{"compound": "Cu2CdSnTe3S", "space_group": "Cm", "method": "r²SCAN+rVV10 with HSE06 band edges", "p type limit above valence band [eV]": -0.03, "n type limit below conduction band [eV]": 0.26}
{"compound": "CrV2S4", "space_group": "C2/m", "system": "Va_Cr[0], Cr-rich", "method": "r2SCAN meta-GGA", "formation energy [eV]": 2.23}
{"compound": "BiInTeS2", "space_group": "P21/m", "system": "Ni_In", "method": "r²SCAN+rVV10 with HSE06 band edges", "remark": "further charges may be stable", "zero phonon line (electron capture at charge 0) [eV]": 0.99, "relaxation energy (electron capture at charge 0) [eV]": 0.68, "mean phonon energy (electron capture at charge 0) [meV]": 28, "lower bound on the Huang Rhys factor (electron capture at charge 0)": 24.5, "classical barrier to nonradiative capture (electron capture at charge 0) [eV]": 0.04}
{"compound": "YAl", "space_group": "Cmcm", "system": "(001) surface, YAl termination above YAl", "method": "r2SCAN meta-GGA", "tensile surface stress averaged over directions [N/m]": 0.9}
{"compound": "CaSc2O4", "space_group": "Fd-3m", "system": "v_Sc, at the chemical potential limit most favorable to the defect", "method": "r²SCAN with HSE06 band edges", "formation energy with Fermi level at valence band top (charge +3) [eV]": 4.17, "formation energy with Fermi level at valence band top (charge +1) [eV]": 4.98, "formation energy with Fermi level at valence band top (charge 0) [eV]": 6.25, "formation energy with Fermi level at valence band top (charge -1) [eV]": 7.50, "formation energy with Fermi level at valence band top (charge -2) [eV]": 8.51, "formation energy with Fermi level at valence band top (charge -3) [eV]": 10.41}
{"compound": "SrHgPb", "space_group": "P63mc", "system": "(10-10) surface, 2 Sr termination above HgPb and, on the other side, HgPb termination above HgPb", "method": "r2SCAN meta-GGA", "mean surface energy [J/m²]": 0.75, "mean tensile surface stress averaged over directions [N/m]": 0.3}
{"compound": "Pt3In0.5Mn0.5", "space_group": "Pm-3m", "system": "random substitutional alloy", "method": "r2SCAN meta-GGA", "mean sizes of spin moments in atomic spheres (Pt) [μB]": 0.11, "mean sizes of spin moments in atomic spheres (Mn) [μB]": 4.09}
{"compound": "ordered Ba0.5Sr0.5Mg", "space_group": "Fm-3m", "system": "(111) surface, a half-occupied layer of Sr termination above Mg", "method": "r2SCAN meta-GGA", "outer atoms move out from slab middle (Sr) [Å]": -0.10}